DFT results

PBEsol on HSE06 geometries gives a Mn-on-Ti substitution (MnTi) in tetragonal SrTiO3 (space group I4/mcm, tetragonal) (charge -2, spin 5/2, about Ci symmetry, nucleus: Mn with 6 O at 2.08 to 2.09 Å, part of the defect and with the most spin) (remark: transition-metal guests' couplings missed their lab check; some of the distortion may be the host's own; the orbital term is left out, and may be large) an isotropic ⁵⁵Mn hyperfine coupling a of -125 MHz and an axial ⁵⁵Mn hyperfine coupling b (A∥ = a + 2b) of 0.95 MHz.